1. tetragonal zirconium(IV) silicate (ZrSiO4) (I4_1/amd), O-site N (N_O): r²SCAN unpaired electron count at charge +5 0.0, unpaired electron count at charge +4 1, unpaired electron count at charge 0 1, unpaired electron count at charge -1 0.0, local magnetic moment on the N atom in charge state +4, within its PAW sphere 0.51 μB, local magnetic moment on the N atom in charge state 0, within its PAW sphere 0.55 μB
2. orthorhombic As1 Ge1 Se1 (Pnna), Cl in an interstitial position (Cl_i): r²SCAN+rVV10 (remark: the spin is unsure; a lower state may be missing) unpaired electron count at charge +1 0.0, unpaired electron count at charge 0 1, unpaired electron count at charge -1 0.0, unpaired electron count at charge -3 0.0
3. cubic ordered Ga0.75Al0.25P (P-43m), Ga-site Pd (Pd_Ga), chemically ordered alloy: r²SCAN (remark: the spin is unsure) unpaired electron count at charge -2 1, unpaired electron count at charge -3 0.0, local magnetic moment on the Pd atom in charge state -2, within its PAW sphere 0.35 μB
4. monoclinic Bi1 Sb1 Te3 (P2/m), Sb-site Ru (Ru_Sb), chemically ordered alloy: r²SCAN+rVV10 (remark: the spin is unsure) unpaired electron count at charge 0 1, unpaired electron count at charge -1 0.0, local magnetic moment on the Ru atom in charge state 0, within its PAW sphere 0.47 μB
5. orthorhombic Sb2Se3 (Pnma), Rh on Sb's site, on the 4c site with 5 Se neighbours at a mean 2.84 Å: r²SCAN+rVV10 (remark: the spin is unsure; a lower state may be missing) unpaired electron count at charge +1 1
6. monoclinic zirconium oxide (P2_1/c), Zr-site W (W_Zr): r²SCAN (remark: the spin is unsure) unpaired electron count at charge -3 1
7. monoclinic Al3 N4 Y1 (Cm), Y-site Li (Li_Y), chemically ordered alloy: r²SCAN unpaired electron count at charge +2 0.0, unpaired electron count at charge +1 1, unpaired electron count at charge 0 0.0, unpaired electron count at charge -1 1, unpaired electron count at charge -2 0.0, local magnetic moment on the Li atom in charge state +1, within its PAW sphere 0.01 μB
8. rhombohedral barium titanium oxide, Ti-site Pd (Pd_Ti): r²SCAN (remark: the spin is unsure) unpaired electron count at charge +1 1, unpaired electron count at charge 0 0.0, unpaired electron count at charge -1 1, unpaired electron count at charge -2 2, local magnetic moment on the Pd atom in charge state +1, within its PAW sphere 0.19 μB, local magnetic moment on the Pd atom in charge state -1, within its PAW sphere 0.62 μB
9. Si2CN4 (Aea2), Cd on Si's site: r²SCAN unpaired electron count at charge -1 1, unpaired electron count at charge -2 0.0, unpaired electron count at charge -4 0.0